Calculated properties

Mg1 Se5 Zn4 [I-4m2, no. 119]; SCAN; mean electron effective mass: 0.14 m_e
As4 Pb1 Rb4 Sn1 [I222, no. 23]; DFT (r2SCAN); formation energy: -0.49 eV/atom